{"formula": "Ag7 Sc1 Zn5", "sg": "Imm2", "xc": "r2SCAN", "interband imaginary permittivity ε″ at 3 eV": 10, "interband imaginary permittivity ε″ at 5 eV": 4.4}
{"formula": "Pt1 Ti1 Zn2", "sg": "F4̄3m", "xc": "r2SCAN", "interband imaginary permittivity ε″ at 0.5 eV": 0.29, "interband imaginary permittivity ε″ at 0.75 eV": 0.14, "interband imaginary permittivity ε″ at 1 eV": 17, "interband imaginary permittivity ε″ at 1.25 eV": 37, "interband imaginary permittivity ε″ at 1.5 eV": 54, "interband imaginary permittivity ε″ at 2 eV": 21}
{"formula": "Hf2 Pt1 Rh1", "sg": "Pmc2₁", "xc": "r2SCAN", "interband imaginary permittivity ε″ at 3 eV": 17, "interband imaginary permittivity ε″ at 5 eV": 12}
{"formula": "Ni2 S1", "sg": "C2/c", "xc": "r2SCAN", "interband imaginary permittivity ε″ at 3 eV": 9.2, "interband imaginary permittivity ε″ at 5 eV": 4.7}